Crystal & Case & Functional & Remark & Fraction of sites with thermodynamically stable charge state 0 [%] & Fraction of sites with thermodynamically stable charge state +2 [%] \\
\hline
an O vacancy in amorphous In-Al-Zn oxide (In:Al:Zn = 3:1:2) & 24 sampled sites that can trap electrons, Fermi level at the conduction band minimum & HISS & a learned potential made the glass; not checked against measurements & 54 & 46 \\